Calculated properties

Formula  Space group  Method  Remark  Result
Sr3Mn2RuO9  P-3m1, no. 164  r²SCAN+U  -  ΔEf -2.42 eV atom⁻¹
RbErGeBr6  P312, no. 149  r²SCAN+rVV10 shifted to the HSE06 gap  4f levels left out  lowest photon energy with direct absorption coefficient α_dir ≥ 1 μm⁻¹ 4.38 eV; calculated offset of the absorption onset above the band gap 0.00 eV; lowest photon energy with direct absorption coefficient α_dir ≥ 10 μm⁻¹ 4.48 eV; direct absorption coefficient at 589 nm 0.00 per μm; η_max of an ideal 0.5 μm thick solar cell (direct transitions only) 0.0 %
Co9Ge4B2  I-42m, no. 121  r2SCAN meta-GGA  -  Vzz(Ge) 11.9 ×10²¹ V/m²; EFG asymmetry parameter η at the Ge site 0.13; magnitude of the Ge quadrupole coupling constant 56.2 MHz; maximum germanium nuclear quadrupole resonance (NQR) frequency 9.36 MHz; Vzz(B) 0.76 ×10²¹ V/m²; EFG asymmetry parameter η at the B site 0.48
SrSn2Br6·5H2O  C2/c  r²SCAN+rVV10  -  Bader volume averaged over Sr sites 17.1 Å³; Bader volume averaged over Sn sites 24.8 Å³; Bader volume averaged over O sites 17.3 Å³; Bader volume averaged over H sites 2.4 Å³; Bader volume averaged over Br sites 36.2 Å³
MnMoN2  Pbcm, no. 57  r²SCAN shifted to the HSE06 gap  -  calculated offset of the absorption onset above the band gap 0.56 eV; lowest photon energy with direct absorption coefficient α_dir ≥ 10 μm⁻¹ 2.16 eV; direct absorption coefficient at 589 nm 8.6 per μm; η_max of an ideal 0.5 μm thick solar cell (direct transitions only) 17.9 %
K3Zn2NiF9  P-3m1  r²SCAN+U  -  Vzz(Zn) -0.022 ×10²¹ V/m²; EFG asymmetry parameter η at the Zn site 0.43; magnitude of the Zn quadrupole coupling constant 0.066 MHz; maximum zinc nuclear quadrupole resonance (NQR) frequency 0.019 MHz; Vzz(Ni) 0.012 ×10²¹ V/m²; EFG asymmetry parameter η at the Ni site 0.29
Ca3La2Si4  P21/c  r2SCAN meta-GGA  -  ΔE_hull 6 meV atom⁻¹; cohesive energy per atom 4.36 eV atom⁻¹; calculated density 3.59 g/cc
Sr2Zn4SnSi3  P-4m2, no. 115  r2SCAN meta-GGA  -  absorption cross section per particle volume (C_abs/V) for a small sphere immersed in water, 400 to 700 nm 9.7 μm²/μm³; absorption cross section per particle volume (C_abs/V) for a small sphere immersed in water, 700 to 1350 nm 7.0 μm²/μm³
Sc2Mg3Ru  P4/mmm, no. 123  r2SCAN meta-GGA  -  modulus of elasticity in shear 36.9 GPa; Young modulus 91.8 GPa; Poisson's ratio ν 0.25; calculated density 3.49 g/cc; B 56.1 GPa; universal anisotropy index A^U 1.9
Ba2CuCl6  P2_1/c, no. 14  r²SCAN+U+rVV10  -  volume per atom 27.1 Å³/atom
Y4SnGeTe2  I-4m2, no. 119  r²SCAN+rVV10  -  average net Bader charge per Y atom 1.70 e; average net Bader charge per Sn atom -1.90 e; average net Bader charge per Ge atom -2.02 e; average net Bader charge per Te atom -1.44 e
Sc3InS  Pm-3m  r2SCAN meta-GGA  -  Sc–S nearest-neighbor distance 2.40 Å; Sc–In nearest-neighbor distance 3.40 Å